Computed values

compound	case	theory	remark	computed band gap of the pristine host [eV]	computed HOMO–LUMO gap of the doped supercell over the sampled k-points [eV]
F-43m InAs containing 2.8×10²⁰ cm⁻³ of Al_In defects (1.56% of In sites)	periodically arranged neutral impurities, cell dimensions from r2SCAN+rVV10 for the undoped crystal, no spin-orbit interaction	r2SCAN meta-GGA	not checked against measurements	0.128	0.143